Ca-In-Sn compound Ca2In5Sn5 [P-1]
functional: r2SCAN
N(EF) with SOC: 0.44 per eV per atom

Fe-Pt compound Fe5Pt [Cmmm]
functional: r2SCAN
N(EF) with SOC: 0.51 per eV per atom
cohesive energy with SOC: 4.83 eV atom⁻¹

La-Pd-Pt compound La3PdPt3 [Imm2]
functional: r2SCAN
N(EF) with SOC: 0.64 per eV per atom

Sr-Au-In compound Sr2Au3In2 [Cmcm]
functional: r2SCAN
N(EF) with SOC: 0.42 per eV per atom

Mg2Pt5GaB2 [P4/mbm]
functional: r2SCAN
N(EF) with SOC: 0.34 per eV per atom

bismuth cobalt rhodium oxide BiCoRhO6 [P312]
functional: r2SCAN+U
N(EF) with SOC: 0.37 per eV per atom

ordered Ta0.5Nb0.5Mo [Fm-3m]
functional: r2SCAN
N(EF) with SOC: 0.52 per eV per atom

Sr-Au-Zn compound SrAu2Zn3 [P6/mmm]
functional: r2SCAN
N(EF) with SOC: 0.41 per eV per atom

ordered W0.25Mo0.75 [Immm]
functional: r2SCAN
N(EF) with SOC: 0.49 per eV per atom

Ta-Mo-Ir compound Ta5Mo4Ir [P4/mmm]
functional: r2SCAN
N(EF) with SOC: 0.50 per eV per atom

La-Ni-Pt compound LaNi2Pt [R-3m]
functional: r2SCAN
N(EF) with SOC: 0.82 per eV per atom
cohesive energy with SOC: 5.09 eV atom⁻¹

Sr-Ir-Ga compound Sr2IrGa [R3m]
functional: r2SCAN+rVV10
N(EF) with SOC: 0.63 per eV per atom